First-principles data

formula, symmetry, case, method, remark, density of states at the Fermi level [states/(eV atom)]
NiSi2, Fm-3m, "randomly placed Si atoms on Ni sites, 5.8 per 100 lattice sites, or 17% of the Ni sites", GGA-PBEsol, "a cell changed shape, which a film might not allow", 0.31